tin adatom on ruthenium (0001) by r2SCAN+rVV10 => distance to the nearest Ru atom (at its lowest site) 2.69 Å, height above the clean surface's outermost atom (at its lowest site) 2.14 Å, Bader charge (at its lowest site) 0.36 e, magnitude of its Hirshfeld spin moment (at its lowest site) 0.00 μB, energy in the hcp hollow less that in the fcc hollow -0.076 eV